Simulation summary

Compound & Symmetry & Theory & Remark & Result \\
\hline
monoclinic Ag-Au-Sn compound Ag$_{4}$Au$_{3}$Sn$_{2}$ & C2/m & r2SCAN & - & maximum ρλ over the transport axes 14.5 ×10⁻¹⁶ Ω m² \\
tetragonal Zr-Ta-Fe compound Zr$_{3}$TaFe$_{4}$ & P4/mmm & r2SCAN & - & volume scaling exponent of the magnetic moment 2.31; B 152 GPa \\
tetragonal Sc-Hf-Co compound ScHfCo$_{2}$ & P4/mmm & r2SCAN & - & ⟨ε$_{2}$^inter⟩ (800–2500 nm) 8.8 \\
NaOs2F11 & I4/mcm & r2SCAN & - & average volume per atom 15.1 A^3/atom \\
monoclinic Sr$_{2}$Bi$_{2}$O$_{5}$ (strontium bismuth oxide) & P2$_{1}$/c & r2SCAN & - & ∂E$_{g}$/∂p -36.8 meV/GPa; computed volume deformation potential of the band gap a$_{V}$ 1.94 eV; computed V(∂E$_{g}$^dir/∂V) 0.80 eV; B 52.7 GPa \\
orthorhombic Sr-Rh-Pd-Bi compound Sr$_{2}$RhPdBi$_{2}$ & Ibam & r2SCAN+rVV10 & - & magnetic moment 0.00 μB/atom \\
tetragonal Y$_{2}$NiPt$_{3}$Ge$_{4}$ (yttrium nickel platinum germanide) & P-4m2 & r2SCAN & - & formation energy -0.88 eV per atom \\
orthorhombic V-Zn-Al compound V$_{6}$ZnAl$_{5}$ & Immm & r2SCAN & metallic, and in good metals electrons carry most of the heat & K/G 1.42; longitudinal sound velocity 6.86 km/s; shear-wave speed c$_{s}$ 4.14 km/s; average acoustic velocity 4.57 km/s; Debye temperature (Θ$_{D}$) 558 K; minimum lattice thermal conductivity κ$_{min}$ 1.4 W m⁻¹ K⁻¹ \\
tetragonal Ca-Ni-Zn-Ga compound Ca$_{2}$NiZn$_{3}$Ga$_{4}$ & P-4m2 & r2SCAN & - & CIE 1976 lightness 81; colour parameter a* 7; b* coordinate in CIELAB colour space 6; CIELAB chroma 9 \\
orthorhombic Ti-Ta-Mn compound TiTa$_{5}$Mn$_{6}$ & Cmmm & r2SCAN & - & Im ε$_{inter}$ at ħω = 0.5 eV 5.2; Im ε$_{inter}$ at ħω = 0.75 eV 9.3; Im ε$_{inter}$ at ħω = 1 eV 10; Im ε$_{inter}$ at ħω = 1.25 eV 12; Im ε$_{inter}$ at ħω = 1.5 eV 21; Im ε$_{inter}$ at ħω = 2 eV 34 \\
monoclinic Y-Ni-Pd compound Y$_{8}$NiPd$_{2}$ & C2/m & r2SCAN & - & partial DOS of Y 4d states at E$_{F}$ per eV and Y atom 0.92; partial DOS of Ni 3d states at E$_{F}$ per eV and Ni atom 0.35; partial DOS of Pd 4d states at E$_{F}$ per eV and Pd atom 0.16 \\
orthorhombic Th-Ni compound ThNi & Pnma & r2SCAN & - & partial DOS of Th 6d states at E$_{F}$ per eV and Th atom 0.82; partial DOS of Th 5f states at E$_{F}$ per eV and Th atom 0.24; partial DOS of Ni 3d states at E$_{F}$ per eV and Ni atom 0.31 \\
tetragonal LaPdGe$_{3}$ (lanthanum palladium germanide) & I4mm & r2SCAN & - & maximum ρλ over the transport axes 44.2 ×10⁻¹⁶ Ω m² \\
orthorhombic Y$_{2}$Se$_{5}$ (yttrium selenide) & Cmcm & r2SCAN+rVV10 & - & Se–Se nearest-neighbor distance 2.80 Å; Y–Se nearest-neighbor distance 2.91 Å \\
tetragonal Cs$_{2}$PuO$_{5}$ (cesium plutonium oxide) & P4/mmm & r2SCAN+rVV10 & - & average QTAIM atomic volume of Cs 35.0 Å³; average QTAIM atomic volume of Pu 12.3 Å³; average QTAIM atomic volume of O 16.5 Å³ \\
LaScTcO6 & C2 & r2SCAN & - & Tc magnetic moment 0.48 μB \\